Simulation summary

Q: What does PBEsol give for LiCuTa2O6 (R32, rhombohedral)?
A: The E_form is -2.4 eV atom⁻¹.